Computed values

## diamond cubic silicon (Fd-3m, no. 227), interstitial Fe neighboring a substitutional In impurity (Fe_{i}–In_{Si}), charge 0, spin 3/2, about C2v symmetry, nucleus: Si with 4 Si at 2.35 to 2.39 Å and 1 Fe at 2.81 Å, 2.81 Å from the atom with the most spin
hybrid DFT (HSE06) results
remark: the isotropic part lacks core polarization
²⁹Si HFC Axx (principal value of smallest magnitude): -2.56 MHz
middle principal silicon-29 HFC value by magnitude: -4.67 MHz
largest-magnitude principal value of the ²⁹Si hyperfine tensor: -5.29 MHz